We ran r2SCAN on Nb2NiAs (P21/m) and found that its volumetric mass density is 8.63 g/cm3, its E_hull (compound itself excluded from the hull) is 5 meV atom⁻¹, its cohesion energy is 5.64 eV per atom and its density of states at the Fermi level is 0.58 per eV per atom.
When Mo2ScO6 (P21/c) is calculated with r2SCAN, the volumetric mass density is 5.42 g/cm3, the E_hull (compound itself excluded from the hull) is 34 meV atom⁻¹, the cohesion energy is 6.17 eV per atom and the density of states at the Fermi level is 0.29 per eV per atom.